DFT results

Within r²SCAN+rVV10, the band of the symmetric N-H stretch of weakly hydrogen-bonded NH2 bonded to Si (4 modes per cell) at the reacting site before the step N-MoF5* + N2H4 → N-MoF4(NHNH2)* + HF (earlier: MoF6 binds at N-H and loses F as HF; one surface proton had also moved) on β-Si$_3$N$_4$(0001) with NH$_2$ and NH coverages of 6.0 and 6.0 nm⁻² (1.5 nm² per periodic cell) (remark: such values missed their lab check in r2SCAN+rVV10; rough for a hydrogen-bonded group) is found to have a 0→1 transition wavenumber (Morse oscillator estimate) of 3361 1/cm. Within r²SCAN+rVV10, the band of the O-H stretch of hydrogen-bonded OH bonded to two Hf (one mode per cell) at the reacting site after the step O-H* + HfBr4 → O-HfBr3* + HBr on hydroxylated ($\bar{1}$11)-oriented monoclinic HfO$_2$ surface with 2.3 × 10¹⁴ terminal and 2.3 × 10¹⁴ bridging OH per cm² (1.3 nm² per periodic cell) (remark: such values missed their lab check in r2SCAN+rVV10; the product may have lower forms; rough for a hydrogen-bonded group) is found to have a 0→1 transition wavenumber (Morse oscillator estimate) of 2749 1/cm. Within r²SCAN+rVV10, the band of the O-H stretch of weakly hydrogen-bonded OH bonded to Si (the higher in wavenumber of 2 such; one mode per cell) at the reacting site before the step O-MoCl4* + H2O → O-MoCl3(OH)* + HCl (earlier: MoCl5 binds at O-H and loses Cl as HCl) on hydroxylated (101) face of α-cristobalite SiO$_2$ with 4.9 OH nm⁻² present as single silanols (1.6 nm² per periodic cell) (remark: such values missed their lab check in r2SCAN+rVV10; rough for a hydrogen-bonded group) is found to have a 0→1 transition wavenumber (Morse oscillator estimate) of 3497 1/cm. Within r²SCAN+rVV10, the band of the N-H stretch of weakly hydrogen-bonded NH bonded to three Al (one mode per cell) at the reacting site after the step N-H* + HfCl4 → N-HfCl3* + HCl on AlN(10-10), with one NH2 on each top Al and one H on each top N (0.9 nm² cell) (remark: noisy force constants; the product may have lower forms; rough for a hydrogen-bonded group) is found to have a 0→1 transition wavenumber (Morse oscillator estimate) of 3167 1/cm.